DFT results

clean W(110) surface, Mo(CO)6 adsorbed on a full inhibitor layer of trichloro(propyl)silane (bound by Si(nPr)Cl3 → SiC3H7* + 3 Cl*; 1.3 per nm²), less one molecule per cell,, 1.48 nm² cell | r²SCAN+rVV10 (remark: the adsorbed molecule has taken so much charge that it has all but reacted) | minimum Mo(molecule)–W(surface) distance 2.73 Å
amorphous HfO2 with 6.7 OH per nm², tris(cyclopentadienyl)lanthanum adsorbed on a full inhibitor layer of (dimethylamino)trimethylsilane (bound by SiMe3(NMe2) + H* → SiC3H9* + C2H7N; 2.5 per nm²), less one molecule per cell,, 1.19 nm² cell, gas at 10 Pa | transition-state theory on ωB97M-V//r²SCAN+rVV10 (remark: not checked against measurements; one patch of a glass that a learned potential made; with estimated vibrations) | base-10 logarithm of the equilibrium fractional coverage of the intact adsorbate at 250 °C, without reactions -1.4
amorphous SiO2 surface with an OH density of 4.1 nm⁻², bis(N,N'-diisopropylacetamidinato)cobalt adsorbed, 1.45 nm² cell, gas at 10 Pa | transition-state theory on r²SCAN+rVV10 (remark: not checked against measurements; one patch of a glass that a learned potential made; the slab has a lower form) | base-10 logarithm of the equilibrium fractional coverage of the intact adsorbate at 250 °C, without reactions -3.4
TiN(111) fully covered by NH groups sitting where the next N atoms would be, reaction N-H* + MoF6 → N-MoF5* + HF, 0.93 nm² cell | rev-vdW-DF2//r²SCAN+rVV10 (remark: r2SCAN+rVV10 missed its lab check on barriers) | transition-state level, with the zero of energy at the separated reactants 0.12 eV
clean Cu(111) surface, reaction Ru(chd)(CO)3 → Ru(CO)3* + chd* (Ru(chd)(CO)3 = tricarbonyl(1,3-cyclohexadiene)ruthenium) at a full inhibitor layer of acetylacetone (enol) (bound by Hacac → C5H7O2* + ½ H2; 2.7 per nm²), less one molecule per cell,, 1.48 nm² cell, gas at 10 Pa | transition-state theory on rev-vdW-DF2//r²SCAN+rVV10 (remark: not checked against measurements; a by-product's leaving isn't counted; a higher saddle may lie on the way; the inhibitors move aside, over an unknown barrier; the product can fall back, so it assumes a further step that takes 1 s; with estimated vibrations) | log10 of the net rate per site in s⁻¹ at 150 °C, ignoring competing reactions -5.6 | log10 of the net rate per site in s⁻¹ at 250 °C, ignoring competing reactions -7.0 | log10 of the net rate per site in s⁻¹ at 350 °C, ignoring competing reactions -7.9
clean Ru(0001) surface, reaction Hf(OiPr)4 → C12H27HfO4* + H* (by C-H scission; Hf(OiPr)4 = tetraisopropoxohafnium) at a full inhibitor layer of (dimethylamino)trimethylsilane (bound by SiMe3(NMe2) → SiC5H14N* + ½ H2; 1.9 per nm²), 1.57 nm² cell | r²SCAN+rVV10 (remark: not checked against measurements; an unconfirmed saddle; the inhibitors move aside, over an unknown barrier) | barrier height measured from the adsorbed state 0.84 eV
hydroxylated m-ZrO2(-111) with 4.5 bridging OH/nm², reaction Zr(NMe2)4 → Zr(NMe2)3* + NMe2* (Zr(NMe2)4 = tetrakis(dimethylamido)zirconium) at a full inhibitor layer of acetylacetone (enol) (bound by Hacac + OH* → C5H7O2* + H2O; 3.0 per nm²), 1.33 nm² cell, gas at 10 Pa | transition-state theory on HSE06-D3(BJ)//r²SCAN+rVV10 (remark: not checked against measurements; from a constrained structure, not a true saddle; with estimated vibrations) | log10(k/s⁻¹) from the adsorbed state at 250 °C -30.4